{"formula": "Au4 Rh1 Y5(110) surface", "sg": "No. 123", "case": "9.9 Å film", "xc": "PBEsol", "surface energy γ [J/m^2]": 1.09}
{"formula": "Ir1 Ni16 Rh1 Ta4", "sg": "No. 2", "xc": "HSE06", "calculated E_g [eV]": 0.00}
{"formula": "Ge3 Sc1 Si3 Y1", "sg": "No. 12", "xc": "PET-OMat-S (machine-learned potential)", "mean atomic volume [A^3/atom]": 18.9}
{"formula": "Rh5 Sn1", "sg": "No. 65", "xc": "HSE06", "calculated E_g [eV]": 0.00}
{"formula": "tetragonal strontium tungsten oxide", "case": "Hf_W, 25% Hf", "xc": "LDA", "net μ_spin per cell [Bohr magnetons]": 2}
{"formula": "Al1 C2 V4 Zn1", "sg": "No. 187", "xc": "PBEsol", "density of states within about 0.2 eV of the Fermi energy [states/eV per atom]": 0.565, "G_VRH [GPa]": 123.1, "modulus of elasticity (Hill average) [GPa]": 300.2, "elastic stiffness coefficient c11 [GPa]": 355.7, "elastic stiffness coefficient c12 [GPa]": 80.71, "elastic stiffness coefficient c13 [GPa]": 107.7}
{"formula": "Cl5 Rb2 S1 Ta1", "sg": "No. 107", "case": "Sb_S, 1 in 4", "xc": "r2SCAN-L", "remark": "doubtful: it includes the strain energy of another functional's geometry", "substitutional energy [eV]": 3.69}
{"formula": "Ge1 Si2", "sg": "No. 96", "xc": "Tersoff (force field)", "mean atomic volume [A^3/atom]": 19.2}
{"formula": "Au2In6Sn", "sg": "P-3m1", "case": "(10-10) surface, 8.0 Å film", "xc": "PBEsol", "E_vac − E_F [eV]": 4.11}
{"formula": "As3 Hf2 Mg2 Pt4 Sb1", "sg": "No. 5", "xc": "r2SCAN", "mean atomic volume [A^3/atom]": 19.6}
{"formula": "hafnon (hafnium(IV) silicate)", "case": "Cu_Hf, 1 in 8", "xc": "r2SCAN+rVV10", "net μ_spin per cell [Bohr magnetons]": 3, "largest local spin magnetic moment μ_spin [Bohr magnetons]": 1.056}
{"formula": "Mo1 Se8 V1 W2", "sg": "No. 3", "xc": "r2SCAN+rVV10", "calculated E_g [eV]": 0.00}
{"formula": "Ge1 P3 Sb1 Si1 Zn2", "sg": "No. 1", "xc": "HSE06", "average distance from Ge to its 4 nearest neighbors [angstrom]": 2.412}
{"formula": "Ag1 Ca1 Sr1(001) surface", "sg": "No. 12", "case": "21.7 Å film", "xc": "r2SCAN+SOC", "density of states within about 0.2 eV of the Fermi energy [states/eV per atom]": 0.780}
{"formula": "3R-silver indium oxide", "case": "Cr_Ag, 14.3% Cr", "xc": "r2SCAN", "remark": "doubtful: differences from other cells or methods may come from unequal k-meshes, smearings or other settings", "largest local spin magnetic moment μ_spin [Bohr magnetons]": 3.436}
{"formula": "Bi1 Ca2 O1 Sb1 Sr2", "sg": "No. 107", "xc": "HSE06", "calculated largest energy gap near the Fermi level [eV]": 1.381, "calculated occupied-unoccupied gap [eV]": 1.381}